{"formula": "cluster of 5 Pd atoms on the bare (0001) surface of α-Al₂O₃", "case": "lowest-energy structure found, unreacted with the surface", "xc": "rev-vdW-DF2", "remark": "the same calculation in r2SCAN+rVV10 missed its lab check", "energy released per atom when isolated adatoms aggregate into the cluster (positive if exothermic) [eV]": 0.94, "ΔE for detaching one adatom to infinite separation on the surface [eV]": 1.03, "E_form per atom (vs. bulk metal) [eV]": 1.48, "E_bind per atom, free-atom reference (positive = stable) [eV]": 2.55, "binding energy relative to separate adsorbed clusters of 3 and 2 atoms (positive if bound) [eV]": 2.18}
{"formula": "gas-phase dissociation triaz → (CH3)2CHNNN + iPr", "case": "parent molecule: the neutral radical of the 1,3-diisopropyltriazenido ligand", "xc": "B2GP-PLYP-D3(BJ)//ωB97X-D3(BJ)", "remark": "not checked against measurements", "0 K bond dissociation energy [eV]": 0.28}
{"formula": "layered hexagonal (held flat) Al0.83Sc0.17N with compensating vacancies on 4.17% of the cation sites and compensating vacancies on 4.17% of the N sites", "case": "0 GPa, Al₃₈Sc₈N₄₆ quasirandom supercell, single configuration", "xc": "GGA-PBEsol", "unit-cell parameter a [angstrom]": 3.373, "lattice constant c [angstrom]": 4.219}
{"formula": "the reaction SiF3* → SiF2* + F* on Ni-terminated δ-Ni2Si(100) (axes b < a < c)", "xc": "rev-vdW-DF2", "remark": "this method missed its lab check", "E_TS − E_IS, with the adsorbed reactant as initial state [eV]": 0.91}
{"formula": "substitutional F at the O site in a-InGaZnO with In:Ga:Zn = 1:3:6", "case": "O site, pre-defect bonds 1.82/1.90 Å to Ga and 2.02 Å to Zn, E_F = E_C, vs. ½F₂ and ½O₂", "xc": "HSE06 (relaxed in HSE06)", "remark": "a learned potential made the glass; not checked against measurements; one site in one model; a lower form of another sort isn't counted", "defect formation energy, q = -1 [eV]": 0.25}
{"formula": "NiCp adsorbed on Al/Ni-terminated NiAl(110) precovered with 1.8 Ni(Cp) per nm²", "case": "simulation cell of 1.64 nm² in the surface plane", "xc": "r²SCAN+rVV10//rev-vdW-DF2", "remark": "the same calculation in rev-vdW-DF2 missed its lab check on clean surfaces; the clean surface's cell may differ in width", "shift in adsorption energy vs. the clean surface (positive if weaker) [eV]": 0.13}
{"formula": "hydrogen interstitial (H_i) in amorphous Ga-Zn oxide with Ga:Zn = 1:5", "case": "sample #4 (150 atoms), Fermi level at the CBM, relative to ½H₂", "xc": "HSE06 (relaxed in HSE06)", "remark": "a learned potential made the glass; not checked against measurements", "E_form (q = +1, most stable site) [eV]": -0.66, "formation energy at the energetically preferred site for net charge -1, taking only the hydride form for the -1 state [eV]": 0.10}
{"formula": "BuNH2 adsorbed on bare Cu2O(111)", "case": "adsorbed without dissociation, 0.81/nm²", "xc": "r²SCAN+rVV10", "deformation energy of the surface [eV]": 0.42, "adsorbate strain energy (distortion/interaction analysis) [eV]": 0.04, "E_int between the deformed adsorbate and surface [eV]": -2.53, "nonlocal dispersion contribution to the adsorption energy [eV]": -0.41}
{"formula": "isolated TiO₂(101) slab of 4 cation layers cleaved from bulk anatase (I41/amd)", "case": "relaxed in-plane lattice parameters, as-cut surface areas, clean surfaces", "xc": "r²SCAN+rVV10", "remark": "not checked against measurements; the k-mesh can miss a band edge", "mean ionization potential (IP) of the top and bottom surfaces [eV]": 7.75, "electron affinity E_vac − E_C (avg. of both sides) [eV]": 4.94, "calculated E_gap (counting any surface states) [eV]": 2.80}
{"formula": "freestanding Hf₀.₅Zr₀.₅O₂ membrane with (100) faces and 6 cation layers, derived from the polar oIII polymorph (Pca2_1)", "case": "polar axis [001], Hf planes alternating with Zr planes, NH-for-O substitution at a coverage of 2 per 26 Å² on each surface", "xc": "r²SCAN on r²SCAN+rVV10 geometries", "remark": "not checked against measurements", "surface energy γ (mean of both faces, relative to the crystal and free NH3 and H2O at 0 K) [J/m²]": 3.02, "excess energy over the bulk monoclinic (P21/c) polymorph and free NH₃ and H₂O molecules at 0 K [meV per cation]": 854.9, "parent bulk phase energy with the monoclinic (P21/c) bulk set to zero [meV per cation]": 54.6, "ΔE per O → NH substitution vs. the bare slab (NH₃ in, H₂O out, negative if favorable) [eV]": 1.126}
{"formula": "gas-phase reaction LaCp3 + H2O → LaCp2(OH) + CpH", "xc": "transition-state theory on r²SCAN-D4//PBE0-D3(BJ)", "remark": "not checked against measurements; the saddle lies below the separated products; the barrier from the reactants' complex may be much higher", "log10 of the pseudo-first-order rate constant in s⁻¹ at 100 Pa of co-reactant and 200 °C": 1.6, "log10 of the pseudo-first-order rate constant in s⁻¹ at 100 Pa of co-reactant and 300 °C": 1.9, "log10 of the pseudo-first-order rate constant in s⁻¹ at 100 Pa of co-reactant and 400 °C": 2.1}
{"formula": "F⁺ fragment ion production via e⁻ + MoHF₄ → MoHF₃ + F⁺ + 2e⁻ in the gas phase", "xc": "r²SCAN-D4//ωB97X-D3(BJ)", "remark": "not checked against measurements", "thermochemical onset at 0 K [eV]": 21.63}